DFT results

trigonal InAlSb2(11-20) surface in P3m1, film thickness 9.1 Å
functional: LDA
EA: 4.06 eV

Sn2S3Se in Imm2, As substituting for Se, 1 in 4
functional: HSEsol
calculated largest energy gap near the Fermi level: 0.436 eV
calculated HOMO-LUMO energy gap ΔEHL: 0.000 eV

monoclinic In2Ga4AsP5 in Cm
functional: LDA
volume per atom: 22.0 Å³/atom

L11 NiCu in R-3m, (11-20) surface, 5.0 Å film
functional: PBEsol
work function φ: 4.21 eV

monoclinic Al2AsP in P2_1/m
functional: LAK
ω_max(Γ) of the simulation cell: 434.6 cm-1

trigonal TiCoSi in P31m, neutral interstitial O atom (O_i), calculated in a cell of 27 atoms
functional: PBE
density of electronic states g(E) within roughly 0.4 eV on either side of the Fermi level: 0.685 states/eV per atom

rhombohedral CdSnPAs(11-20) surface in R3m, film thickness 6.4 Å
functional: optB88-vdW
surface formation energy: 0.58 J m-2

cubic BP(110) surface, film thickness 6.4 Å
functional: LAK
remark: doubtful: it includes the strain energy of another functional's geometry
surface formation energy: 2.07 J m-2